Simulation summary

1. silicon (100) surface, 2×1 dimer reconstruction, with one hydrogen atom on each dimer atom, reaction Si-H* + RuCp2 → Si-Ru(C5H5)* + CpH (RuCp2 = bis(cyclopentadienyl)ruthenium), surface cell area 1.18 nm²: r²SCAN+rVV10 (remark: this method missed its lab check on barriers) reaction barrier from the adsorbed state 1.82 eV, ΔETS (vs. separated reactants) 1.26 eV
2. α-quartz SiO2(0001) with 9.7 geminal silanols per nm², etch step (*O)2Si(OH)2 + HF(g) + NH3(g) → (*O)SiF(OH)2 + *OH + NH3(g) (HF breaking the Si-O back bond, with NH3 as the proton's relay), 1.44 nm² cell: ωB97M-V//r²SCAN+rVV10 (remark: r2SCAN+rVV10 missed its lab check on barriers; a lower path may exist) energy barrier from the adsorbed state 1.32 eV, apparent activation barrier relative to the separated reactants 0.27 eV, reverse activation barrier relative to an intermediate 0.70 eV
3. a-Si3N4 surface bearing 4.3 NH2 groups and 4.3 NH groups per nm², reaction W(CO)6 → WC6O6* (in which the surface's Si-N bond parts), surface cell area 1.16 nm²: ωB97M-V//r²SCAN+rVV10 (remark: r2SCAN+rVV10 missed its lab check on barriers; its edge-sharing tetrahedra may be unusually reactive; one patch of a glass that a learned potential made; the slab has a lower form) reaction barrier from the adsorbed state 1.43 eV, ΔETS (vs. separated reactants) 0.80 eV
4. Si0.5Ge0.5(100)-(2×1), with one Cl on each dimer atom, reaction Cl* + GeH4 → H* + GeH3Cl, 1.22 nm² cell: rev-vdW-DF2//r²SCAN+rVV10 (remark: r2SCAN+rVV10 missed its lab check on barriers; one random arrangement of the alloy) reaction barrier from the adsorbed state 1.28 eV, ΔETS (vs. separated reactants) 1.14 eV